DFT results

1. In-Ga-O in the amorphous phase (In:Ga at. ratio 1:1), In atom (bonded to 5 O; 2.60 Å from the defect) at interstitial H (charge -1; as a hydroxyl; nearest metals Ga at 2.6 Å, In at 2.6 Å, In at 2.6 Å, In at 2.7 Å and In at 3.2 Å): HSE06 on r²SCAN geometries (remark: such values missed their lab check, which had only other elements; a learned potential made the glass; it may ionize in a larger cell; metals trap two of the electrons, and in HSE06 such forms are almost never as stable as charge +1) ¹¹⁵In quadrupole coupling C_Q (eQV_zz/h) -237 MHz
2. gaseous MgH(NH2), name: amidohydridomagnesium: ωB97X-D3(BJ) vibrational zero-point energy 0.788 eV, lowest normal-mode frequency (harmonic) 312 1/cm, max. harmonic vib. freq. 3661 1/cm
3. reaction RuF5* → RuF4* + F* on Ru/Si-terminated CsCl-type RuSi(110): rev-vdW-DF2 (remark: this method puts whole depositions too far uphill) reaction energy relative to isolated adsorbed species, without coadsorbate interactions -0.75 eV
4. H–N bond scission in adsorbed NH to give adatoms on Mo(110) precovered with NH at 7.1 nm⁻², 1.12 nm² cell: optB88-vdW//rev-vdW-DF2 (remark: the same calculation in rev-vdW-DF2 missed its lab check on clean surfaces' barriers; the layer rearranges into a higher form than its reference, and a lower one may exist; the layer has a lower arrangement that the search missed; the search may have missed a lower arrangement of the layer) forward activation barrier from the adsorbed reactant 1.25 eV